{"compound": "Pd3Cu", "space_group": "Pm-3m", "method": "PBEsol", "density of states within about 0.4 eV of the Fermi level [states/eV per atom]": 0.986}
{"compound": "Zr2RuVN4", "space_group": "P3m1", "system": "on the lattice of Zr2NbVN4", "method": "vdW-DF", "density of states within about 0.2 eV of the Fermi level [states/eV per atom]": 0.568}